gas-phase ion-pair formation e⁻ + HfCl3(hmds) → HfCl3⁻ + hmds⁺ (rearranged) + e⁻, hmds: bis(trimethylsilyl)amido by PBE0-D3(BJ)//ωB97X-D3(BJ) (remark: not checked against measurements) -> thermochemical threshold energy at 0 K 9.36 eV
CHOH adsorbate on Ru(0001) precovered with acetylacetonate (acac) at an areal density of 2.5 nm⁻², 1.59 nm² cell, acac: acetylacetonate by RPBE//rev-vdW-DF2 (remark: the same calculation in rev-vdW-DF2 missed its lab check on clean surfaces; an adsorbed state may be short-lived; the clean surface's cell may differ in width) -> change in adsorption energy from the clean surface (positive if weaker) 0.16 eV
gaseous AlMe2(CH2tBu), name: dimethyl(neopentyl)aluminium by CCSD(T)//ωB97X-D3(BJ) (remark: not checked against measurements; the ion is at best metastable) -> adiabatic electron affinity 0.06 eV, anion vertical detachment energy 0.80 eV
clean Ge(100)-p(2×2) with buckled dimers, band of the umbrella of CH3 bonded to Si (3 modes per cell) at the reacting site after the step SiMe3(NMe2) → SiMe3* + NMe2*, computational cell 1.3 nm² in area by DFT (PBEsol) (remark: not checked against measurements; the product may have lower forms) -> infrared intensity (per cell, field normal to the surface) 3.9 km/mol
MoO2Cl2 on the fully C–H terminated 4H-SiC(000-1) surface, not dissociated, surface concentration 1.02E14 cm-2 by r2SCAN+rVV10 (remark: not checked against measurements; the gap nearly closes, so it's sensitive to the cell and method) -> adsorption energy (negative if bound) -0.37 eV
gas-phase abstraction Ir(cod)Cp + OH → Ir(cyclo[CH2CH2CHCHCH2CHCHCH])Cp + H2O, cod: 1,5-cyclooctadiene by ωB97X-D3(BJ) -> reaction entropy at 298 K and 1 bar 17.3 J/(mol K), zero-point contribution to the reaction enthalpy -4.6 kJ/mol
a shorted capacitor of tetragonal (P4mm) KNbO3 (001) between Co-ended CoAl(001) electrodes, 16 cation planes thick, ending in NbO2 below and KO above, CsCl-type CoAl strained to fit the film, abrupt single-domain model, polarized toward the top interface by LDA on r2SCAN+rVV10 geometries (remark: not checked against measurements; carriers spilled into the film in r2SCAN+rVV10, so barriers and fields reflect a pinned band edge, not the interface) -> out-of-plane electric field in the film (negative if it opposes the polarization) -1.7 MV/cm
rutile TiO2 with 1 P for Ti and 1 N for O in 16 formula units, lowest arrangement found, stress-free, space group Cm by r2SCAN+rVV10 (remark: not checked against measurements; the rutile cell is partly reconstructed; the rutile cell can't hold a distortion that may lower it) -> effective coordination number of P 3.9, largest displacement of P from its ideal site 1.56 Å, largest displacement of O from its ideal site 0.41 Å, largest displacement of N from its ideal site 0.22 Å